Q: What does PBEsol give for MgZnO2 (P3m1) (-1% uniaxial strain along [0001])?
A: The reciprocal of the direction-averaged inverse hole effective mass is 0.948 mₑ, the strain energy E_s is 0.438 meV atom⁻¹ and the uniaxial stress σ (positive in tension) is -1.046 GPa.

Task: estimate the PBE+D3(BJ) result for CsSb2Se4 (P-1, #2) (+3% (001) biaxial strain).
Answer: reciprocal of the direction-averaged inverse hole effective mass 0.705 mₑ, strain energy E_s 7.045 meV atom⁻¹ and average in-plane stress (tensile positive) 1.191 GPa

Q: What does r2SCAN give for CsSnClIBr (P4/mmm, #123) (+2.4% axial strain in the [100] direction)?
A: The reciprocal of the direction-averaged inverse hole effective mass is 0.056 mₑ and the uniaxial stress σ (positive in tension) is 0.956 GPa.

Q: What does PBEsol give for theta-Al2O3 (-2% axial strain in the [001] direction)?
A: The reciprocal of the direction-averaged inverse hole effective mass is 4.301 mₑ, the strain energy E_s is 3.561 meV atom⁻¹ and the uniaxial stress σ (positive in tension) is -5.847 GPa.

Task: estimate the LDA result for AlB3N3As (Pmm2, #25).
Answer: reciprocal of the direction-averaged inverse hole effective mass 0.409 mₑ

Task: estimate the WC result for ordered MoS0.5SeTe0.5 (P3m1, #156) (+1% (0001) biaxial strain).
Answer: reciprocal of the direction-averaged inverse hole effective mass 0.858 mₑ

Q: What does LDA give for ZrSiC2 (P3m1, #156)?
A: The reciprocal of the direction-averaged inverse hole effective mass is 1.157 mₑ.

Q: What does PBEsol give for TiWO5 (I4mm) (remark: doubtful)?
A: The reciprocal of the direction-averaged inverse hole effective mass is 1.367 mₑ.

Task: estimate the BLYP result for NaAuRe2O8 (I-4, #82) (remark: doubtful).
Answer: reciprocal of the direction-averaged inverse hole effective mass 3.182 mₑ

Task: estimate the PBE result for Tl2BiSbTe4 (C2/m, #12) (remark: doubtful: the gap is so narrow that the bands may be inverted).
Answer: reciprocal of the direction-averaged inverse hole effective mass 0.120 mₑ

Task: estimate the r2SCAN result for Cs3LuBr6 (Fm-3m, #225) (under 1.5 GPa) (remark: doubtful).
Answer: reciprocal of the direction-averaged inverse hole effective mass 2.372 mₑ

Q: What does PBE give for GaB4P5 (Cm) (+2.4% shear strain between [001] and [010]) (remark: doubtful)?
A: The reciprocal of the direction-averaged inverse hole effective mass is 0.316 mₑ.

Task: estimate the LDA result for ordered Sn0.5Si0.5O2 (P2_1/c, #14) (-1% axial strain in the [100] direction).
Answer: reciprocal of the direction-averaged inverse hole effective mass 1.513 mₑ, strain energy E_s 0.755 meV atom⁻¹ and uniaxial stress σ (positive in tension) -2.489 GPa

Task: estimate the r2SCAN result for LaScAlN3 (P3m1, #156).
Answer: reciprocal of the direction-averaged inverse hole effective mass 0.614 mₑ

Q: What does PBEsol give for AlBP2 (P3m1, #156) (+2% (0001) biaxial strain)?
A: The reciprocal of the direction-averaged inverse hole effective mass is 0.426 mₑ, the strain energy E_s is 8.814 meV atom⁻¹ and the average in-plane stress (tensile positive) is 4.368 GPa.

Task: estimate the PBEsol result for GaAl3P3As (Cm).
Answer: reciprocal of the direction-averaged inverse hole effective mass 0.273 mₑ

Task: estimate the PBEsol result for M'-LuTaO4 (P2/c) (+1% biaxial strain in the (001) plane).
Answer: reciprocal of the direction-averaged inverse hole effective mass 2.174 mₑ, strain energy E_s 1.557 meV atom⁻¹ and average in-plane stress (tensile positive) 2.411 GPa

Q: What does r2SCAN give for K2WO4 (C2/m, #12) (+1.6% (001) biaxial strain)?
A: The reciprocal of the direction-averaged inverse hole effective mass is 3.346 mₑ, the strain energy E_s is 1.856 meV atom⁻¹ and the average in-plane stress (tensile positive) is 0.989 GPa.

Q: What does PBEsol give for Tl3B2Ta2NbO12 (Amm2) (on the lattice of K3B2Ta2NbO12)?
A: The reciprocal of the direction-averaged inverse hole effective mass is 1.040 mₑ.

Task: estimate the PBE+D3 result for Ga3P2As (P3m1).
Answer: reciprocal of the direction-averaged inverse hole effective mass 0.178 mₑ

Task: estimate the PBE result for Si6Ge5Sn (Cm, #8) (remark: doubtful: the gap is so narrow that the bands may be inverted).
Answer: reciprocal of the direction-averaged inverse hole effective mass 0.108 mₑ

Q: What does WC give for ordered Mg0.25Cd0.25Zn0.5O (P3m1, #156)?
A: The reciprocal of the direction-averaged inverse hole effective mass is 0.526 mₑ.

Q: What does GLLB-SC give for CsPb2Cl5 (I4/mcm, #140) (under 3 GPa)?
A: The reciprocal of the direction-averaged inverse hole effective mass is 1.603 mₑ.

Q: What does AM05 give for LuYAl2O6 (P4/mmm, #123)?
A: The reciprocal of the direction-averaged inverse hole effective mass is 0.742 mₑ.